First-principles data

crystal & symmetry & functional & compression modulus [GPa] & measured \\
\hline
Al5GaSb5As & P1 & PET-OMAD-S+D3(BJ) (machine-learned potential) & 57 & - \\
Mo4CrW5Co2 & C2/m & PET-OMat-S (machine-learned potential) & 245 & - \\
ordered Ga₀.₈Al₀.₂Sb & Cm & PET-MAD-S 1.6 (machine-learned potential) & 49 & - \\
RbCsBr₂F₄ & R3̄m & GGA-PBEsol & 18 & - \\
PdMn₆Fe & Pmm2 & MACE-MPA-0 (machine-learned potential) & 113 & - \\
GaIn₂P₂As & Cm & MACE-MPA-0 (machine-learned potential) & 65 & - \\
carbon dioxide & P4₂/mnm & rVV10 & 10 & CO2 (I, Pa-3): bulk modulus 6.1 GPa \\
WC-type tantalum(IV) carbide & - & MACE-MPA-0 (machine-learned potential) & 301 & TaC (Fm-3m): bulk modulus 330 GPa \\